crystal & theory & trap depth E$_{t}$ for the first electron [eV] & lattice relaxation energy for the first electron [eV] & effective correlation energy U [eV] \\
\hline
fourfold vacancy beside Al in HfO2 at Δμ(O) = −2 eV & HSE06 & 1.69 & 1.42 & 0.226 \\